First-principles data

Formula, Case, Theory, Remark, Result
a-Al2O3 with F (reconstructed), "one impact of a neutral 35 eV Ar atom, incident along the normal, aimed at a point 0.1 Å from the middle of the widest gap between the top atoms, on a line that passes 0.39 Å from Al 1.4 Å below the top and 1.55 Å from O 0.9 Å below the top, slab at 0 K, depths below the host's highest atom, negative above it", r²SCAN molecular dynamics, "one trajectory, not a mean; a learned potential made the glass", kinetic energy of the projectile (at 64.6 fs) 1.89 eV; kinetic energy of the projectile (at 107 fs) 2.06 eV; kinetic energy of the projectile (at 147.3 fs) 2.12 eV; kinetic energy of the projectile (at 168.3 fs) 2.12 eV; kinetic energy of the projectile (at 207.4 fs) 2.16 eV
Ru(0001) without adsorbates, "one impact of a neutral 5 eV Cl atom, incident along the normal, on a line that passes 0.77 Å from Ru at the top and 1.30 Å from Ru 2.0 Å below the top, slab at 0 K, depths below the host's highest atom, negative above it", r²SCAN molecular dynamics, "the total energy wasn't well conserved; one trajectory, not a mean", kinetic energy of the projectile (at 61 fs) 4.71 eV; kinetic energy of the projectile (at 73.5 fs) 4.49 eV; kinetic energy of the projectile (at 131.1 fs) 3.06 eV; kinetic energy of the projectile (at 190.3 fs) 4.11 eV; kinetic energy of the projectile (at 238.2 fs) 1.74 eV; kinetic energy of the projectile (at 369 fs) 0.64 eV
clean Si0.5Ge0.5(100) p(2x2) slab with tilted dimers, "one impact of a neutral 15 eV Ar atom, incident along the normal, aimed at a point 0.1 Å from the highest atom, which is Ge, on a line that passes 0.09 Å from Ge at the top and 1.84 Å from Ge 1.7 Å below the top, slab at 0 K, depths below the host's highest atom, negative above it", r²SCAN molecular dynamics, "one trajectory, not a mean", kinetic energy of the projectile (at 78.2 fs) 0.92 eV
"fluorinated monoclinic HfO2(-111), with 18.3 F per nm², after adding 6.1 HF per nm²", "one impact of a neutral 25 eV Ar atom, incident along the normal, on a line that passes 1.12 Å from H 2.2 Å below the top and 0.58 Å from O 2.9 Å below the top, slab at 0 K, depths below the host's highest atom, negative above it", r²SCAN molecular dynamics, "the total energy wasn't well conserved; one trajectory, not a mean", kinetic energy of the projectile (at 36.7 fs) 24.04 eV; kinetic energy of the projectile (at 42.7 fs) 20.20 eV; kinetic energy of the projectile (at 48.3 fs) 11.90 eV; kinetic energy of the projectile (at 81.4 fs) 3.75 eV; kinetic energy of the projectile (at 158.7 fs) 1.09 eV; kinetic energy of the projectile (at 224.4 fs) 1.75 eV
(100) face of TiN with no adsorbed species, "one impact of a neutral 50 eV Ar atom, incident at 30° from the normal, on a line that passes 0.06 Å from N at the top and 1.98 Å from Ti 0.2 Å below the top, slab at 0 K, depths below the host's highest atom, negative above it", r²SCAN molecular dynamics, "one trajectory, not a mean", kinetic energy of the projectile (at 0.8 fs) 50.03 eV; kinetic energy of the projectile (at 5 fs) 49.99 eV; kinetic energy of the projectile (at 9.2 fs) 49.93 eV; kinetic energy of the projectile (at 13.4 fs) 49.47 eV; kinetic energy of the projectile (at 17.6 fs) 46.54 eV; kinetic energy of the projectile (at 22.1 fs) 36.40 eV
"Si(100)-(2×1), with one Br on each dimer atom", "one impact of a neutral 5 eV Cl atom, incident along the normal, aimed at a point 0.1 Å from the highest Si atom, on a line that passes 0.77 Å from Br 2.1 Å above the top and 0.10 Å from Si at the top, slab at 0 K, depths below the host's highest atom, negative above it", r²SCAN molecular dynamics, "one trajectory, not a mean", kinetic energy of the projectile (at 1.3 fs) 5.29 eV; kinetic energy of the projectile (at 13 fs) 5.35 eV; kinetic energy of the projectile (at 24.7 fs) 5.35 eV; kinetic energy of the projectile (at 36.7 fs) 4.05 eV; kinetic energy of the projectile (at 45.6 fs) 1.42 eV; kinetic energy of the projectile (at 57.5 fs) 1.37 eV
monolayer of WS2, "one impact of a neutral 15 eV Ar atom, incident along the normal, aimed at a point 0.1 Å from the highest atom, which is S, on a line that passes 0.10 Å from S at the top and 1.73 Å from W 1.6 Å below the top, slab at 0 K, depths below the host's highest atom, negative above it", r²SCAN molecular dynamics, "one trajectory, not a mean", kinetic energy of the projectile (at 1.3 fs) 15.01 eV; kinetic energy of the projectile (at 8.9 fs) 14.91 eV; kinetic energy of the projectile (at 16.7 fs) 13.86 eV; kinetic energy of the projectile (at 25.1 fs) 8.60 eV; kinetic energy of the projectile (at 29.4 fs) 4.69 eV; kinetic energy of the projectile (at 58.5 fs) 0.43 eV
pristine amorphous InGaZnO4 surface, "one impact of a neutral 15 eV Ar atom, incident along the normal, on a line that passes 0.86 Å from O 2.0 Å below the top and 1.02 Å from Zn 2.0 Å below the top, slab at 0 K, at the moment of the greatest force on the projectile", r²SCAN molecular dynamics, "the total energy wasn't well conserved; one trajectory, not a mean; a learned potential made the glass", kinetic energy of the projectile 2.44 eV